Computed values

Within HISS, a (100) slab of Sn₂GeSi in Ama2 (slab thickness 8.5 Å, H-passivated) (remark: doubtful: this k-mesh is coarse for a metal) is found to have an E_vac − E_VBM of 5.02 eV.
A sheet of CaOCl in C2/m (2 layers) was studied in vdW-DF-C09, where its E_vac − E_VBM equals 7.37 eV.
A (112̄0) slab of Cd₃STe₂ in P3m1 (film thickness 8.9 Å) was studied in WC, where its E_vac − E_VBM equals 5.40 eV.
A (110) slab of AcOH in F4̄3m (film thickness 4.1 Å) was studied in DFT-PBEsol, where its E_vac − E_VBM equals 4.14 eV.
Within HSEsol, a neutral I vacancy (next to 2 Mg and 1 V) in a sheet of MgVI4 (36-atom cell) is found to have an E_vac − E_VBM of 4.31 eV.
A (100) slab of Cd₄AsSe₂I in I4̄2m (film thickness 12.4 Å) was studied in DFT (r2SCAN), where its E_vac − E_VBM equals 5.27 eV.
A (001) slab of CsC₂N₅ in C2/c (film thickness 9.0 Å) was studied in DFT (LDA), where its E_vac − E_VBM equals 6.58 eV.
A (010) slab of CaScCuSe₃ in P2₁/m (film thickness 7.7 Å) was studied in DFT-PBEsol, where its E_vac − E_VBM equals 5.02 eV.
Within DFT (r2SCAN), the S_Se defect (site 1 of 3) in a sheet of W₂Se₃Te (8.33% S doping) (remark: doubtful) is found to have an E_vac − E_VBM of 5.35 eV.
Within DFT (LDA), a two-dimensional crystal of TiBr₂ in C2/m (2-layer stack) is found to have an E_vac − E_VBM of 4.44 eV.
The (11-20) surface of KYO2 in P63/mmc (8.6 Å film) was studied in N12-SX, where its E_vac − E_VBM equals 3.65 eV.
A (010) slab of LuSeO₃F in P2₁/m (film thickness 3.4 Å) was studied in r2SCAN+D4, where its E_vac − E_VBM equals 6.64 eV.
Within DFT (r2SCAN), the (110) surface of CsPdBr3 in C2/c (6.3 Å film) is found to have an E_vac − E_VBM of 5.22 eV.
The (001) surface of IrPTe in P213 (9.0 Å film) was studied in hybrid DFT (HSE06), where its E_vac − E_VBM equals 5.21 eV.
Within DFT-PBEsol, a (100) slab of Cs₂MgCl₄ in I4/mmm (film thickness 7.6 Å) is found to have an E_vac − E_VBM of 5.62 eV.
Within DFT (r2SCAN), a (112̄0) slab of CsRbLa₂O₄ in P6̄m2 (film thickness 5.6 Å) is found to have an E_vac − E_VBM of 2.54 eV.